Computed values

Task: estimate the r²SCAN result for SmNdO3 (No. 8).
Answer: cell volume per atom 15.4 Å3/atom

Task: estimate the r²SCAN result for GdHTe (No. 194).
Answer: density 7.81 g/cm3, signed distance to the hull of all other phases (positive above) 36 meV per atom and atomization energy per atom 4.17 eV atom⁻¹

Task: estimate the r²SCAN result for Sn2Ir2Np (No. 129) (remark: the magnetic order is undecided).
Answer: site magnetic moment (max.) 3.87 μB, μ_0M_s 0.00 T, magnitude of the spin polarisation P at the Fermi energy 0.0 % and energy gain of the FM state over the most stable alternative spin configuration -3 meV per magnetic atom

Task: estimate the r2SCAN+rVV10 result for CoF2·2H2O (No. 12).
Answer: site magnetic moment (max.) 2.58 μB, μ_0M_s 0.00 T and energy gain of the FM state over the most stable alternative spin configuration -2 meV per magnetic atom